Q: What does RPBE//rev-vdW-DF2 give for Al(C2H5)2Cl adsorbed on Al-terminated D023-ZrAl3(110) (remark: the same calculation in rev-vdW-DF2 missed its lab check; some starts fell apart, so it may be short-lived)?
A: The E_ads (negative if bound) is -0.49 eV and the formation energy ΔE_f with respect to solid aluminum and gaseous CH4, HCl and H2 is 1.65 eV.

Q: What does optB88-vdW//rev-vdW-DF2 give for the reaction Si(CH3)(N(C(CH3)(NCH(CH3)2))(CH(CH3)2))* → SiN(C(CH3)(NCH(CH3)2))(CH(CH3)2)* + CH3* on Co(0001) (remark: the same calculation in rev-vdW-DF2 missed its lab check)?
A: The activation barrier relative to the adsorbed reactant is 1.71 eV.

Task: estimate the harmonic transition-state theory on optB88-vdW//rev-vdW-DF2 result for the dissociation of HCN* into CH* and N* on the Si-terminated TaSi2(10-12) surface precovered with 7.9 Si atoms/nm² (slab cell with a surface area of 1.53 nm²) (remark: the same calculation in rev-vdW-DF2 missed its lab check on clean surfaces' barriers; the surface itself rearranges).
Answer: base-10 logarithm of the per-site reverse rate constant in s⁻¹ at 300 °C and unit coverages -5.3

Q: What does r2SCAN molecular dynamics give for the recoil ejection of P from the surface of bare InP(110) surface (kick 25° from the outward normal at a random open azimuth to the P atom with 3 P-In bonds to the surface, 0.01 Å below the highest atom, 1.47 nm² cell at 0 K) (remark: not checked against measurements; from the kinematics of one elastic head-on hit from behind, so not a sputtering threshold)?
A: The minimum He projectile energy E_min for the threshold recoil is 17.5 eV, the minimum Ne projectile energy E_min for the threshold recoil is 7.42 eV, the minimum Ar projectile energy E_min for the threshold recoil is 7.20 eV, the minimum Kr projectile energy E_min for the threshold recoil is 8.99 eV, the minimum Xe projectile energy E_min for the threshold recoil is 11.5 eV and the threshold incident electron energy E_th for knock-on ejection is 91.8 keV.

Task: estimate the binary-encounter-Bethe (BEB) theory on Hartree-Fock orbitals with an ωB97M-V threshold result for gaseous MgCl(OiPr) (name: chloro(isopropoxo)magnesium) (remark: this method missed its lab check).
Answer: maximum of the total ionization cross section σ_ion(E) for electron collisions 15.5 Å²

Task: estimate the PBE0-D3(BJ)/SMD//B3LYP-D4 result for the aqueous oxidation of the Ge-Si bond of Ge(SiH3)(OH)F-SiH3 (a cluster model of SiGe) by H2O2 (3 further explicit waters, etchant at 1 mol/L, multistep oxidation) (remark: this method missed its lab check; the change with temperature is unreliable; rough, as its top isn't a saddle; ωB97M-V's barriers for Ge and SiGe are far above those from measured etch rates).
Answer: log10 of the Eyring rate constant per bond (s⁻¹) at 80 °C and 1 M etchant 1.3

Q: What does rev-vdW-DF2 give for the reaction ScCp3(g) + SiH3N(CH3)2(g) → ScSi(s) + 3 CpH(g) + CH3NCH2(g) + 1/2 H2(g) (remark: this method missed its lab check, putting depositions too far uphill)?
A: The reaction energy (electronic) is 2.86 eV, the ΔG_rxn (200 °C, each gas at 1 bar) is 0.93 eV, the ΔG_rxn (300 °C, each gas at 1 bar) is 0.55 eV and the ΔG_rxn (400 °C, each gas at 1 bar) is 0.19 eV.

Q: What does rev-vdW-DF2 give for an adlayer of atomic C on Al-terminated Ni2Al3(10-11) (1.21 nm² cell) (remark: not checked against measurements; lies above a mixture of thinner and denser layers in rev-vdW-DF2)?
A: The E_form per adsorbate (mean, 5.0 nm⁻², reference states CH4(g), H2(g)) is 1.70 eV.

Task: estimate the RPBE at r2SCAN's lattice result for the O_i–Si_Hf center in ordered Hf0.5Zr0.5O2 (space group Pc) (polar orthorhombic phase, Hf and Zr in alternate (001) planes, charge +2, at a 4-fold site of O, C1 symmetry, local vibrational mode: the highest of 5, mainly a stretch of O-O) (remark: its lab check passed, but had no case like this).
Answer: harmonic vibrational frequency 911 1/cm

Task: estimate the harmonic transition-state theory on optB88-vdW//rev-vdW-DF2 result for splitting of SiICH3* into CH3* + SiI* on the mixed silicon/titanium-terminated Ti5Si3(0001) surface (remark: the same calculation in rev-vdW-DF2 missed its lab check on barriers; the program warned about an electronic state; the saddle has no imaginary mode on a rigid slab).
Answer: log₁₀ of the forward rate constant k_f (s⁻¹) at 200 °C 1.1, log₁₀ of the forward rate constant k_f (s⁻¹) at 300 °C 3.4, log₁₀ of the forward rate constant k_f (s⁻¹) at 400 °C 4.9 and base-10 logarithm of the per-site reverse rate constant in s⁻¹ at 300 °C and unit coverages 1.2

Q: What does r²SCAN give for the Ti_Mo–N_S center in 2H-molybdenum(IV) sulfide (space group P63/mmc) (2H structure, lattice parameters fixed at measured values, net charge -1) (remark: such values missed their lab check, which had only other elements)?
A: The mean initial-state S 2p binding energy shift of 2 atoms at 4.1 Å from the defect centre, relative to the pristine crystal is -0.43 eV and the initial-state chemical shift of the molybdenum 3d binding energy for one atom 4.1 Å from the centre of the defect, referenced to the perfect lattice is -0.43 eV.

Task: estimate the PW6B95-D3(BJ)//ωB97X-D3(BJ) result for the gas-phase ligand exchange WOF4 + Al(N(CH3)2)3 → WO(N(CH3)2)F3 + Al(N(CH3)2)2F (remark: not checked against measurements).
Answer: enthalpy change from reactants to products at 298 K -82.6 kJ mol⁻¹

Task: estimate the LAK on r2SCAN geometries result for an O atom (bonded to 4 In at 2.11 to 2.49 Å) in amorphous In-Ga-Zn oxide (In:Ga:Zn = 5:1:3) (defect-free, quenched sample 5) (remark: such values missed their lab check; a learned potential made the glass; the sign means little, as η is near 1).
Answer: C_Q (e²qQ/h) of ¹⁷O -0.88 MHz

Q: What does HSE06 give for Ag_Y in YAG (yttrium aluminum garnet)?
A: The zero-phonon line for electron capture in charge state -1 is 3.50 eV, the Franck–Condon shift for electron capture at charge -1 is 1.21 eV, the mean phonon energy ħω for electron capture at q = -1 is 63 meV, the lower bound on the HR factor for electron capture at charge -1 is 19.2, the classical electron capture barrier for charge state -1 is 1.08 eV and the emission maximum assuming radiative electron capture by a center of charge -1 is 2.29 eV.

Task: estimate the HSE06 result for Rh on Si's site in beta-Si3N4 (space group P63/m) (charge -1, spin 1, about C1 symmetry, nucleus: N with 2 Si at 1.67 to 1.68 Å and 1 Rh at 1.91 Å, 1.91 Å from the atom with the most spin).
Answer: p contribution to the site's PAW-sphere spin magnetisation 0.108 electrons

Task: estimate the binary-encounter-Bethe (BEB) theory on G0W0 levels//ωB97X-D3(BJ) result for gaseous Sn(OMe)4 (name: tetramethoxotin) (remark: not checked against measurements).
Answer: total EI cross section (100 eV) 22.3 Å², total EI cross section (200 eV) 18.3 Å², total EI cross section (500 eV) 11.0 Å² and total EI cross section (1000 eV) 6.70 Å²

Task: estimate the RPBE//rev-vdW-DF2 result for the surface step W(CH3)6* → W(CH3)5* + CH3* on Si-terminated tetragonal WSi2(112) with a preadsorbed Cl coverage of 6.4 nm⁻² (slab cell with a surface area of 1.24 nm²) (remark: the surface itself rearranges; an adsorbed state may be short-lived; only a state on top of the layer, and a chemisorbed one may have been missed; the layer has a lower arrangement that the search missed; the layer rearranges into a higher form than its reference, and a lower one may exist; may include a further rebuilding of the surface; no saddle, as the path falls straight to the products; further bonds break past the saddle; the reactant is unbound in this method, so this means little).
Answer: barrier along the proposed path, relative to the adsorbed reactant 0.96 eV

Task: estimate the B3LYP-D4/C-PCM with no outer waters result for aqueous [Ag(C3H3O4)(H2O)2] (distorted T-shaped, singlet, ligand bound by 1 carboxyl O, protonated at carboxyl O; ligand, in any protonation state: malonate).
Answer: length of the bond between Ag and the carboxyl O of the ligand 2.199 Å, shortest bond distance between silver and an aqua ligand 2.281 Å and maximum Ag–O(water) bond length 2.523 Å

Q: What does ωB97M-V//ωB97X-D3(BJ) give for the gas-phase dissociation LaCp2(SiH3)⁺ (rearranged) → LaCp2⁺ + SiH3 (remark: not checked against measurements)?
A: The dissociation energy at 0 K is 0.45 eV.

Task: estimate the r²SCAN result for an As vacancy in the interface region of Al2O3 on As-terminated GaAs(001) (6.5 Å into the GaAs from interface 1, the upper As-terminated (001) face of GaAs against Al2O3, at a site bonded to 4 Ga) (remark: one site in one model; not converged with the cell's size; the same calculation in HSE06 missed its lab check).
Answer: effective correlation energy U for defect charge q = 0 -0.08 eV

Task: estimate the r²SCAN result for a V_O–2H complex near the Al2O3/In0.5Ga0.5As(110) interface (in amorphous Al2O3, 0.3 Å from interface 1, where Al2O3 meets the top (110) surface of In0.5Ga0.5As) (remark: one site in one model; includes a wider rearrangement of the stack; not checked against measurements).
Answer: binding energy (positive if bound) relative to 2 separate atoms of interstitial H 6.0 Å into the amorphous Al2O3 (Fermi level at the VBM of In0.5Ga0.5As) 0.06 eV, binding energy (positive if bound) relative to 2 separate atoms of interstitial H 6.0 Å into the amorphous Al2O3 (Fermi level at mid-gap of In0.5Ga0.5As) -0.32 eV and binding energy (positive if bound) relative to 2 separate atoms of interstitial H 6.0 Å into the amorphous Al2O3 (Fermi level at the CBM of In0.5Ga0.5As) -0.70 eV

Task: estimate the optB88-vdW on rev-vdW-DF2 geometries result for an ordered monolayer of the thiol C12H23F3S (R-SH → RS* + H*, R = 12,12,12-trifluorododecyl, H* on a surface anion) on bare α-Al2O3(0001) (remark: this kind of calculation missed its lab check; at one density or more, protons moved, so the layer isn't quite the equation's product; at one density or more, includes a rearrangement of the surface; at one density or more, a surface atom has sunk, which raises the work function, and another form may be as low).
Answer: packing density with the lowest energy per molecule among 2.56, 3.41 and 3.83 3.83 molecules/nm²

Q: What does HSE06 give for Ru_Ga in ordered Ga0.75Al0.25P (space group P-43m) (ordered phase of the alloy)?
A: The Ru–P nearest-neighbour bond length for charge +1 is 2.27 Å, the ruthenium displacement from the lattice site in the +1 charge state is 0.01 Å, the Ru–P nearest-neighbour bond length for charge 0 is 2.28 Å, the ruthenium displacement from the lattice site in the 0 charge state is 0.11 Å, the Ru–P nearest-neighbour bond length for charge -1 is 2.31 Å and the ruthenium displacement from the lattice site in the -1 charge state is 0.01 Å.

Task: estimate the r²SCAN result for zirconium monocarbide (ZrC) (space group Fm-3m) (under [110] uniaxial tensile stress).
Answer: strain perpendicular to both the pulling direction and [001] at 1% axial extension -0.2 %, strain perpendicular to both the pulling direction and [001] at 2.5% axial extension -0.5 %, strain perpendicular to both the pulling direction and [001] at 5% axial extension -1.0 %, strain perpendicular to both the pulling direction and [001] at 7.5% axial extension -1.3 %, strain perpendicular to both the pulling direction and [001] at 10% axial extension -1.6 % and strain perpendicular to both the pulling direction and [001] at 12.5% axial extension -1.8 %

Task: estimate the PBEsol ΔSCF on r2SCAN+rVV10 geometries result for an O atom (bonded to H and C, and to Ga of the surface; donating 2 H bonds to O) of intact adsorbed MeOH on hydroxylated β-Ga2O3(010), with 5.8 terminal OH and 5.8 bridging OH per nm² (coverage 0.73 per nm²) (remark: not checked against measurements).
Answer: chemical shift ΔE_b of the O 1s binding energy relative to O bound to H and C in gaseous methyl alcohol -0.56 eV

Task: estimate the transition-state theory with Eckart tunneling on CCSD(T)//ωB97X-D3(BJ) result for the exchange reaction HfH3F(g) + SiH4(g) → HfH4(g) + SiH3F(g) (remark: not checked against measurements; its basis overbinds saddles with such heavy atoms, so the barrier is probably too low).
Answer: log10(k_∞/cm³ molecule⁻¹ s⁻¹) at 100 °C -28.0, log10(k_∞/cm³ molecule⁻¹ s⁻¹) at 200 °C -24.4, log10(k_∞/cm³ molecule⁻¹ s⁻¹) at 300 °C -22.2 and log10(k_∞/cm³ molecule⁻¹ s⁻¹) at 400 °C -20.6

Q: What does B2GP-PLYP-D3(BJ)//ωB97X-D3(BJ) give for the gas-phase dissociative ionization e⁻ + Rh(NMe2)2 → Rh(NMe2) + NMe2⁺ (rearranged) + 2 e⁻ (remark: not checked against measurements)?
A: The thermodynamic threshold energy at 0 K is 8.62 eV.

Task: estimate the r²SCAN result for cleavage through a sheet of Mn on Rh sites in the (111) plane of metallic rhodium (Rh) (space group Fm-3m) (Γ_Mn = 4.0 nm⁻² (1 per 4 primitive 2D cells), cell charge q = 0, cleaved between atomic planes spaced by 2.19 Å) (remark: r2SCAN probably overstates the clean faces' magnetism).
Answer: largest site magnetic moment with the two halves moved rigidly far apart 3.91 μ_B

Task: estimate the B3LYP-D4/C-PCM with no outer waters result for aqueous [Ag(C3H3N2)2]⁻ (linear, singlet, ligand bound by 2 ring N; ligand, in any protonation state: imidazole).
Answer: highest harmonic vibrational frequency 3245 1/cm

Task: estimate the RPBE on r2SCAN geometries result for In_Si in rhodium monosilicide (RhSi) (space group Pnma) (chemical potentials bounded by the elemental phases or spontaneous vacancy formation, competing compounds not considered) (remark: not checked against measurements).
Answer: solution energy of In under Rh-rich conditions, relative to bulk In 0.38 eV and solution energy of In under Si-rich conditions, relative to bulk In 1.96 eV

Q: What does PBE0-D3(BJ)/SMD//B3LYP-D4 give for the aqueous cleavage of the Si-C bond of the corner unit SiH-CH2 of the Si4(CH2)6 cage, H-terminated at its other corners (cluster model of SiC), by OH⁻ (direct reaction in 1 M etchant without forming an adduct, 3 extra explicit solvent waters) (remark: this method missed its lab check)?
A: The ΔG of the reactant complex vs. separated reactants (25 °C) is 32.8 kJ mol⁻¹, the Gibbs energy of the first transition state relative to the separated reactants (Si-O forms and Si-C breaks, 25 °C) is 140.2 kJ/mol, the G_rel of the intermediate after bond scission and attachment of a new group to the center (25 °C, reference: separated reactants) is 122.5 kJ mol⁻¹, the Gibbs free energy of the second transition state (H transfer) relative to the separated reactants at 25 °C is 123.1 kJ mol⁻¹ and the free energy of the product complex with respect to the isolated reactants at 25 °C is -54.0 kJ mol⁻¹.

Q: What does DLPNO-CCSD(T)/CBS//B3LYP-D4 plus ωB97M-V/SMD solvation give for the formation of HCl and Ge(OH)3(OGeH3) from HOCl and Ge(OH)3(GeH3) in aqueous solution (1 molar in pure water, molecules treated as undissociated, explicit solvent omitted) (remark: checked against only a few measurements)?
A: The reaction Gibbs energy Δ_rG at 25 °C is -282.1 kJ mol⁻¹.